DFT results

clean (0001) surface of cobalt, reaction Ru(EtCp)2 → Ru(EtCp)* + EtCp* (Ru(EtCp)2 = bis(ethylcyclopentadienyl)ruthenium) at a full inhibitor layer of 3-hexyne (bound by hexyne → C6H9* + ½ H2; 3.4 per nm²), 1.47 nm² cell, gas at 10 Pa | transition-state theory on r2SCAN+rVV10 (remark: not checked against measurements; a surface atom is drawn up, over an unknown barrier; from a constrained structure, not a true saddle; with estimated vibrations) | base-10 logarithm of the Arrhenius A factor for reaction from the adsorbed precursor state in s⁻¹ at 250 °C: 13.1 | log10 of the first-order rate constant for reaction of the adsorbed species, in s⁻¹, at 250 °C: -46.4
adsorbed N(CH₃)₃ on Al-terminated Al₃Ti(110) | rev-vdW-DF2 (remark: this method missed its lab check) | adsorbate binding energy (negative = attractive): -1.04 eV | reaction energy to form it from the gases CH₄, NH₃ and H₂: 1.58 eV